First-principles data

| compound | symmetry | system | functional | remark | result |
|---|---|---|---|---|---|
| Ga₂Se₃ | P6₁, #169 | +1% (101̄0) biaxial strain | DFT-r2SCAN | - | hole effective mass (harmonic mean over directions) 0.637 m₀; E_strain 1.123 meV atom⁻¹; average in-plane stress (σ_xx + σ_yy)/2 (tensile > 0) 0.813 GPa |
| ScTlSe₂O₈ | P3̄m1, #164 | - | BLYP | doubtful | hole effective mass (harmonic mean over directions) 2.342 m₀ |
| Na₃Ba₃Sb₂Bi | P6̄2m, #189 | [112̄0]–[0001] shear strain: +1.2% | DFT-r2SCAN | - | hole effective mass (harmonic mean over directions) 0.283 m₀; E_strain 0.385 meV atom⁻¹; shearing stress 0.283 GPa |
| AgCdAlTe₃ | Cm, #8 | (001) biaxial strain, ε_∥ = +1.6%, ε_⊥ = 0 | MS0 | doubtful | hole effective mass (harmonic mean over directions) 0.659 m₀ |
| Pb₂Cd₄Se₃Te₃ | Cm, #8 | - | DFT-PBEsol | - | hole effective mass (harmonic mean over directions) 0.713 m₀ |
| Rb₂SrSn₂Te₄ | C2/m, #12 | - | LAK | doubtful | hole effective mass (harmonic mean over directions) 0.571 m₀ |
| SbB₄N₅ | I4̄, #82 | - | MS-PBEl | - | hole effective mass (harmonic mean over directions) 1.228 m₀ |
| PbGe₄SiN₈ | I4̄, #82 | - | DFT-r2SCAN | - | hole effective mass (harmonic mean over directions) 1.418 m₀; polycrystalline shear modulus in the Voigt-Reuss-Hill approximation 85.39 GPa; E_VRH 222.6 GPa; c11 255.3 GPa; c12 160.2 GPa |